First-principles data

r2SCAN+rVV10 predicts that Hf0.54Si0.39Al0.07O0.786N0.786 glass (remark: a learned potential made the glass) has a mass density ρ_m of 7.079 g/cm3, a Young's modulus of 151 GPa, an average cation coordination of 5.06, an average bond distance of 1.986 angstrom and a formation energy of -2.36 eV atom⁻¹.

DFT-r2SCAN gives Zr56Ir14Si5P25 glass (remark: a learned potential made the glass) a mass density ρ_m of 7.639 g/cm3 and a formation energy of -0.969 eV atom⁻¹.

r2SCAN+rVV10 predicts that (Al2O3)0.54(B2O3)0.46 glass (remark: a learned potential made the glass) has a mass density ρ_m of 2.578 g/cm3, a Young's modulus of 93.9 GPa, an average cation coordination of 3.90, an average bond distance of 1.653 angstrom and a formation energy of -2.88 eV atom⁻¹.

r2SCAN+rVV10 predicts that In20Ge10As6Se64 glass (remark: a learned potential made the glass) has a mass density ρ_m of 4.942 g/cm3, a Young's modulus of 24.4 GPa, an average coordination number of 3.09, an average bond distance of 2.565 angstrom and a formation energy of -0.348 eV atom⁻¹.

r2SCAN+rVV10 gives Ge11Sb11Te39Se39 glass (remark: a learned potential made the glass) a mass density ρ_m of 5.169 g/cm3, a Young's modulus of 18.4 GPa, an average coordination number of 2.43, an average bond distance of 2.613 angstrom and a formation energy of -0.0529 eV atom⁻¹.

r2SCAN+rVV10 gives (ZrO2)0.53(PbO)0.24(TiO2)0.23 glass (remark: a learned potential made the glass) a mass density ρ_m of 5.870 g/cm3, a Young's modulus of 84.8 GPa, an average cation coordination of 5.88, an average bond distance of 2.175 angstrom and a formation energy of -3.14 eV atom⁻¹.

r2SCAN+rVV10 gives (ZnO)0.595(SiO2)0.324(In2O3)0.081 glass (remark: a learned potential made the glass) a mass density ρ_m of 4.662 g/cm3, a Young's modulus of 86.8 GPa, an average cation coordination of 4.35, an average bond distance of 1.917 angstrom and a formation energy of -2.14 eV atom⁻¹.

r2SCAN+rVV10 predicts that (TiO2)0.901(Bi2O3)0.099 glass (remark: a learned potential made the glass) has a mass density ρ_m of 4.970 g/cm3, a Young's modulus of 116 GPa, an average cation coordination of 5.73, an average bond distance of 2.021 angstrom and a formation energy of -3.01 eV atom⁻¹.

r2SCAN+rVV10 predicts that (ZrO2)0.546(TiO2)0.361(Bi2O3)0.093 glass (remark: a learned potential made the glass) has a mass density ρ_m of 5.758 g/cm3, a Young's modulus of 112 GPa, an average cation coordination of 6.17, an average bond distance of 2.113 angstrom and a formation energy of -3.20 eV atom⁻¹.

a learned potential gives (Y2O3)0.267(SiO2)0.519(Al2O3)0.215 glass a ρ_mass of 3.577 g/cm3, an atomic number density of 75.37 atoms/nm³ and a mean coordination of the cations of 5.036.

r2SCAN+rVV10 predicts that Hf0.5Lu0.38Al0.12O0.7N0.7 glass (remark: a learned potential made the glass) has a mass density ρ_m of 9.201 g/cm3, a Young's modulus of 139 GPa, an average cation coordination of 5.53, an average bond distance of 2.164 angstrom and a formation energy of -2.63 eV atom⁻¹.

r2SCAN+rVV10 gives amorphous Zr89Ti11 oxide (remark: a learned potential made the glass) a mass density ρ_m of 5.391 g/cm3, a Young's modulus of 140 GPa, an average cation coordination of 6.53, an average bond distance of 2.118 angstrom and a formation energy of -3.62 eV atom⁻¹.